[ωB97M-V//r2SCAN+rVV10] fluorine-terminated m-HfO2(-111) with a F surface density of 18.3 nm⁻², ligand transfer F* + Sn(acac)2 → acac* + SnF(acac), which hands acac to a top Hf atom (originally bonded to 5 F and 3 O), surface unit cell of 1.31 nm² (remark: r2SCAN+rVV10 missed its lab check on barriers; a lower path may exist; crowded by its periodic images; the starting site has a lower form; the surface is metastable, as it has a lower form): ΔE‡ relative to the adsorbed state = 0.23 eV, transition-state energy relative to the separated reactants = -0.67 eV, backward barrier from the adsorbed product state = 1.40 eV
[HSE] missing O atom near the interface of noncrystalline Al2O3 with the β-Ga2O3(-201) surface, 1.1 Å into the amorphous Al2O3 from interface 1, total charge +2, reaction: H in the O vacancy + H on a nearby anion → the vacancy + H2 (remark: one path at one site in one model; the reactants have a lower arrangement; not checked against measurements): E_a,fwd = 0.48 eV
[r2SCAN+rVV10] β-Si3N4(0001) bearing 6.0 NH2 groups and 6.0 NH groups per nm², reaction N-Hf(NMe2)3* + N2H4 → N-Hf(NMe2)2(NHNH2)* + HNMe2 (co-reactant's ligand exchange; following N-H* + Hf(NMe2)4 → N-Hf(NMe2)3* + HNMe2; the grafted Hf is bonded to one NH and one NH2 of the surface), surface cell area 1.50 nm²: ZPE contribution to the surface reaction barrier E_a, referenced to the adsorbed reactant = -0.14 eV, ZPE correction to the apparent activation barrier, measured from the separated reactants = -0.11 eV, ZPE contribution to the adsorption energy of the precursor state before reaction = 0.04 eV, ZPE correction to the reaction energy, separated reactants → separated products = 0.02 eV
[ωB97X-D3(BJ)] the gas-phase abstraction Zn(C2H5)2 + H → Zn(CH3CH)(C2H5) + H2: C–H bond distance (reacting bond, first reactant) = 1.11 angstrom, Mayer bond index for the C-H bond that reacts in the first reactant = 0.94, q(Zn) (Hirshfeld, reactant 1) = 0.48 e, q(C) at the reaction center of reactant 1 (Hirshfeld) = -0.26 e